First-principles data

- HfSbS4, sheet: DFT (PBEsol) work function 5.87 eV
- Ti3Se4 (C2/m), (010) surface plane, 6.9 Å thick film: DFT (PBEsol) work function 4.89 eV
- Sr2Ag (C2/m), (001) surface plane, 22.5 Å thick film: DFT (PBEsol) work function 2.58 eV
- VAlO3 (P21/m), (100) surface plane, 4.9 Å thick film: DFT (PBEsol) (remark: not the ground state) work function 4.67 eV
- Ti2Co (I4/mmm), (110) surface plane, 10.4 Å thick film: DFT (PBEsol) work function 4.05 eV
- Zr3Co2Ga4 (C2/m), (010) surface, 8.1 Å film: DFT-LDA work function 4.44 eV
- Ca3InGa, (001) film, about 8 Å thick ({110} on the underlying tetragonal axes), with Ba for the outermost Ca: MS-B86bl work function 2.16 eV
- CoCrP2 (P21/m), (001) surface plane, 11.6 Å thick film: DFT (PBEsol) work function 5.21 eV
- ScHfAu4, (010) film, about 9 Å thick ({100} on the underlying tetragonal axes), with Ag for the outermost Au: HSE06 hybrid DFT work function 3.83 eV
- V2W7 (P-3m1), (10-10) surface, 11.4 Å film: HSE06 hybrid DFT work function 4.22 eV
- V3Ru5 (Pbam), (100) surface, 7.8 Å film: DFT (PBEsol) work function 4.32 eV
- V2Ni3 (Cmcm), (001) surface plane, 8.2 Å thick film: DFT (PBEsol) work function 4.94 eV
- FeCoNi, slab model of the (001) surface, approximately 11 Å thick, indexed in the ordered unit cell, with Mn on the outermost Fe sites: r2SCAN meta-GGA work function 3.89 eV
- Cs2TaBr2I4 (C2/m), (110) surface plane, 19.3 Å thick film: DFT (PBEsol) work function 3.78 eV
- SrPt2Si (P6222), (11-20) surface, 7.2 Å film: MS0 work function 3.76 eV
- AlOCl, neutral Al vacancy in a sheet, 24-atom cell: r2SCAN meta-GGA (remark: doubtful) work function 8.07 eV